Calculations on an O atom (bonded to 3 In and 1 Zn at 2.04 to 2.31 Å) in a-InGaZnO4 at a low density of 4.75 g/cm³ (pristine, quenched model 7) with r²SCAN (remark: such values missed their lab check; a learned potential made the glass) yield a quadrupole coupling C_Q of ¹⁷O of 4.49 MHz and a field-gradient asymmetry η of 0.46. Calculations on the reaction Si-O + H2O → Si-OH + H-O of one molecule with one Si-O bond in densified amorphous SiO2 network (attack on the Si of an SiO4 unit at one 1.62 Å bond chosen for a low saddle point, leaving O shared by 2 Si with a bridging angle of 138°) with rev-vdW-DF2 on r2SCAN+rVV10 geometries (remark: not checked against measurements; the glass is a bond-switching model) yield an energy of the molecule beside the bond before it reacts (relative to the free gas and the empty glass) of -0.29 eV.